Calculations on the reaction HfCp(NMe2)3 → Hf(C5H5)(NMe2)2* + NMe2* (HfCp(NMe2)3 = (cyclopentadienyl)tris(dimethylamido)hafnium) on bare (111) face of platinum (cell footprint 1.07 nm², gas pressure set to 10 Pa) with transition-state theory on optB88-vdW//r2SCAN+rVV10 (remark: r2SCAN+rVV10 missed its lab check on sticking probabilities; crowded by its periodic images; its electronic state is in doubt; other bonds change too; the product can fall back, so it assumes a further step that takes 1 s; the saddle covers only part of the step; the saddle may be that of another motion) yield a log10 of the net rate per site in s⁻¹, ignoring competing reactions (150 °C) of 0.6, a log10 of the net rate per site in s⁻¹, ignoring competing reactions (250 °C) of 0.7, a log10 of the net rate per site in s⁻¹, ignoring competing reactions (350 °C) of 0.7 and a log10 of the net rate per site in s⁻¹, ignoring competing reactions (450 °C) of -0.4. With transition-state theory on optB88-vdW//r2SCAN+rVV10, we obtain for the reaction [C2H6N]* + MoCl5 → Cl* + [C2H6N]MoCl4 at a full inhibitor layer of (dimethylamino)trimethylsilane (bound by SiMe3(NMe2) + F* → C2H6N* + SiC3H9F; 2.5 per nm²) on amorphous HfO₂ surface with 6.7 F atoms per nm² (cell footprint 1.19 nm², gas pressure set to 10 Pa) (remark: not checked against measurements; an unconfirmed saddle; in the adsorbed product the ligand only bridges to the surface; one patch of a glass that a learned potential made; other bonds change too; the slab has a lower form; with estimated vibrations) a log10 of the net rate per site in s⁻¹, ignoring competing reactions (250 °C) of -1.1, a log10 of the net rate per site in s⁻¹, ignoring competing reactions (400 °C) of -1.2 and a log10 of the net rate per site in s⁻¹, ignoring competing reactions (550 °C) of -1.2.